{"formula": "V2MgO5", "sg": "Cmcm", "xc": "r2SCAN+U+rVV10", "bulk modulus K [GPa]": 114}
{"formula": "InSiSe3", "sg": "P-31m", "xc": "r2SCAN+rVV10", "bulk modulus K [GPa]": 33}
{"formula": "In2SbSe", "sg": "P4/mmm", "xc": "r2SCAN+rVV10", "bulk modulus K [GPa]": 62}
{"formula": "PrPd3Sb2", "sg": "C2/m", "xc": "DFT (r2SCAN)", "bulk modulus K [GPa]": 113}
{"formula": "Fe3VP4O16", "sg": "Pm", "xc": "r2SCAN+U", "bulk modulus K [GPa]": 62}
{"formula": "HgZr3O", "sg": "Pm-3m", "xc": "DFT (PBEsol)", "bulk modulus K [GPa]": 151}
{"formula": "Ho3Pt7Ge4", "sg": "C2/m", "xc": "DFT (r2SCAN)", "bulk modulus K [GPa]": 157}
{"formula": "calcite-type sodium nitrate", "experiment": "bulk modulus 25.8 GPa (298 K)", "xc": "r2SCAN+rVV10", "bulk modulus K [GPa]": 36}